Calculated properties

Q: What does PBEsol give for ZnSnSSe in Cm?
A: The mean distance from the Zn site to its first shell of neighbours is 2.565 Å.

Task: estimate the rSCAN result for CaCo2Si2 in I4/mmm.
Answer: density of states within about 0.2 eV of the Fermi level 0.361 states/eV per atom

Q: What does r2SCAN give for LaRu2Si2N in I4/mmm (-1.5% uniaxial strain along [110])?
A: The lattice constant a is 4.076 Å, the lattice constant c is 11.51 Å, the density is 7.144 g/cm³, the mean distance to the nearest neighbour is 2.124 Å, the shortest distance from Si to its first shell of neighbours is 1.738 Å and the longest distance from Si to its first shell of neighbours is 1.738 Å.

Task: estimate the r2SCAN+D3(BJ) result for 1T-ZrTe2 in P-3m1.
Answer: lowest optical phonon at the zone centre (negative if imaginary) 104.2 cm⁻¹

Task: estimate the MN15 result for BaLa2Se4 in Fd-3m.
Answer: calculated smallest direct gap 4.403 eV

Task: estimate the r2SCAN result for ordered Sn0.5Si0.5O2 in Cmmm (+3% biaxial strain in the (010) plane, other dimensions held).
Answer: energy relative to the unstrained cell 38.99 meV/atom and mean in-plane stress, positive in tension 20.09 GPa

Task: estimate the PET-OMat-S (machine-learned potential) result for RuGeSi in P-62m (remark: doubtful: the cell is unstable against strain in DFT).
Answer: elastic constant C44 22.31 GPa and Poisson's ratio (Hill average) 0.462

Q: What does PET-OMat-S (machine-learned potential) give for WMoGe2Si2 in Amm2?
A: The volume is 14.5 Å³/atom.